Simulation summary

Within PET-OMat-S (machine-learned potential), LaAg5 (#216) is found to have a ΔE_f of -0.2 eV per atom.